Computed values

Calculations on MnO(OH) [Pmn21] with r2SCAN+U yield a magnetic moment of 0.0 μB per atom.

With r2SCAN+rVV10, we obtain for rhombohedral nickel subselenide [R32, #155] a magnetic moment of 0.0 μB per atom.